Calculated properties

Y₂Ni₄Ga₃Si in P4̄m2, #115, neutral antisite Ga on the Ni sublattice (site 1 of 3), 30-atom cell, from the pure elements | DFT-HSE06 (remark: doubtful: it includes the strain energy of another functional's geometry) | defect formation energy: -0.10 eV
ordered Ga₀.₃₇₅Al₀.₆₂₅As in Pm, #6, neutral Al vacancy (site 3 of 5), 32-atom cell, from the pure elements | DFT-r2SCAN | defect formation energy: 4.38 eV
La2AgAl7 in P4mm, neutral La vacancy (next to 16 Al), 40-atom cell, from the pure elements | DFT-r2SCAN | defect formation energy: 3.71 eV
Ac₂SH₄ in R3̄m, #166, neutral S vacancy, 49-atom cell, from the pure elements | DFT-PBEsol | defect formation energy: 4.65 eV
Pt5CdP in P4/mmm, neutral Cd-on-P antisite, 28-atom cell, from the pure elements | DFT-HSE06 (remark: doubtful: it includes the strain energy of another functional's geometry) | defect formation energy: 4.03 eV
Ra₂CdBi₂ in Ibam, #72, neutral Bi vacancy, 30-atom cell, from the pure elements | N12 (remark: doubtful: it includes the strain energy of another functional's geometry) | defect formation energy: 1.81 eV
Ca2Ni4CuGe3 in P-4m2, neutral Ni vacancy (site 1 of 3), 30-atom cell, from the pure elements | DFT-r2SCAN | defect formation energy: 0.90 eV
In₅AlP₄As₂ in Pm, #6, neutral antisite Al on the P sublattice (site 4 of 4), 24-atom cell, from the pure elements | optPBE-vdW (remark: doubtful: it includes the strain energy of another functional's geometry) | defect formation energy: 2.60 eV
ordered Cd₀.₅Zn₀.₅S₀.₈Se₀.₂ in Cm, #8, neutral Zn vacancy (site 2 of 5), 40-atom cell, from the pure elements | DFT-r2SCAN | defect formation energy: 4.48 eV
MgPdGa in P6̄m2, #187, neutral antisite Ga on the Pd sublattice, 36-atom cell, from the pure elements | OFR2 (remark: doubtful: it includes the strain energy of another functional's geometry) | defect formation energy: 1.20 eV
ordered Ga₀.₂₅Al₀.₇₅As₀.₅Sb₀.₅ in R3m, #160, neutral Al vacancy (site 3 of 3), 32-atom cell, from the pure elements | PET-OMat-S (machine-learned potential) | defect formation energy: 2.36 eV
RhPt₃Pd₃ in R3̄, #148, neutral Rh vacancy, 28-atom cell, from the pure elements | DFT-r2SCAN | defect formation energy: 0.80 eV
ordered W₀.₅Mo₀.₅Ru₂Ir in Amm2, #38, neutral antisite Mo on the Ir sublattice, 32-atom cell, from the pure elements | DFT-HSE06 (remark: doubtful: it includes the strain energy of another functional's geometry) | defect formation energy: 1.59 eV
TaW₂S₄Se₂ in Cm, #8, neutral Se vacancy (next to 1 Ta and 2 W), 27-atom cell, from the pure elements | MACE-MPA-0 (machine-learned potential) (remark: doubtful: it includes the strain energy of another functional's geometry) | defect formation energy: 2.26 eV
ordered Ga₀.₇₅Al₀.₂₅P₀.₇₅Sb₀.₂₅ in Pmm2, #25, neutral antisite P on the Sb sublattice, 32-atom cell, from the pure elements | DFT (LDA) (remark: doubtful: it includes the strain energy of another functional's geometry) | defect formation energy: -0.57 eV
ZrSn₃S₇Se in P1, #1, neutral S vacancy (site 6 of 7), 24-atom cell, from the pure elements | rVV10 | defect formation energy: 1.40 eV